First-principles data

HSE06@PBE run on Cs2SeBr6 (space group No. 225), +2.4% [111] uniaxial strain finished: calculated E_g = 2.6 eV
DFT (PBEsol) run on FeAs2S4 (space group No. 62), P = 3 GPa (remark: doubtful) finished: calculated E_g = 0.3 eV